Sr3TeSe2 [Immm]
functional: r²SCAN+rVV10
electrons per atom (filled shells, Te 5s): 1.8
band centre from the valence band top (filled shells, Te 5s): -9.66 eV
electrons per atom (filled shells, Te 5p): 5.5
band centre from the valence band top (filled shells, Te 5p): -1.21 eV
electrons per atom (filled shells, Se 4p): 5.5
band centre from the valence band top (filled shells, Se 4p): -1.48 eV

La₂Pd₂GeAs [P6̄m2, hexagonal]
functional: DFT-r2SCAN
electrons per atom (filled shells, As 4p): 3.8
band centre from the Fermi level (filled shells, As 4p): -2.86 eV